Simulation summary

PtAu4 [Immm]
functional: DFT (PBE)
density of states within about 0.2 eV of the Fermi energy: 0.356 states/eV per atom